ZnS(110) (F-43m) deposited on CuGaSe2(110) (I-42d) by r2SCAN+rVV10 with HSE06 band edges -> valence band offset (film relative to the substrate) -1.26 eV, conduction band offset (film relative to the substrate) 0.784 eV
BN(0001) (P63/mmc) deposited on YF3(010) (Pnma) by r2SCAN+rVV10 with HSE06 band edges -> valence band offset (film relative to the substrate) 3.90 eV, conduction band offset (film relative to the substrate) -0.901 eV
PbF2(110) (Fm-3m) deposited on SnF3(110) (Fm-3m), coincidence cell 2 by r2SCAN+rVV10 with HSE06 band edges -> valence band offset (film relative to the substrate) -0.745 eV, conduction band offset (film relative to the substrate) 0.712 eV
KF(100) (Fm-3m) deposited on CsO(010) (Immm), coincidence cell 4 by r2SCAN+rVV10 with HSE06 band edges -> valence band offset (film relative to the substrate) -4.64 eV, conduction band offset (film relative to the substrate) 0.529 eV
Sr2Ta2O7(010) (Cmcm) deposited on AgGaS2(101) (I-42d) by r2SCAN+rVV10 with HSE06 band edges -> valence band offset (film relative to the substrate) -1.52 eV, conduction band offset (film relative to the substrate) 0.571 eV
ZnSb2O6(100) (P42/mnm) deposited on Ba2SnO4(001) (I4/mmm) by r2SCAN+rVV10 with HSE06 band edges -> valence band offset (film relative to the substrate) -2.48 eV, conduction band offset (film relative to the substrate) -4.09 eV
CuI(110) (F-43m) deposited on TlCl(110) (Pm-3m) by r2SCAN+rVV10 with HSE06 band edges -> valence band offset (film relative to the substrate) 1.07 eV, conduction band offset (film relative to the substrate) 1.37 eV
BN(0001) (P63/mmc) deposited on NiCl2(0001) (R-3m), coincidence cell 2 by r2SCAN+rVV10 with HSE06 band edges -> valence band offset (film relative to the substrate) 1.30 eV, conduction band offset (film relative to the substrate) 2.58 eV
Li3PO4(110) (Pnma) deposited on SnO2(101) (P42/mnm) by r2SCAN+rVV10 with HSE06 band edges -> valence band offset (film relative to the substrate) -0.0965 eV, conduction band offset (film relative to the substrate) 5.01 eV
MgF2(101) (P42/mnm) deposited on YFeO3(110) (Pnma), coincidence cell 2 by r2SCAN+rVV10 with HSE06 band edges -> valence band offset (film relative to the substrate) -2.92 eV, conduction band offset (film relative to the substrate) 3.08 eV
ZnGeP2(110) (I-42d) deposited on Si(110) (Fd-3m) by r2SCAN+rVV10 with HSE06 band edges -> valence band offset (film relative to the substrate) -0.256 eV, conduction band offset (film relative to the substrate) 0.495 eV
Fm-3m PbF2(111) on R-3m Sb2Te2Se(0001) by r2SCAN+rVV10 with HSE06 band edges -> valence band offset (film relative to the substrate) -2.56 eV, conduction band offset (film relative to the substrate) 2.66 eV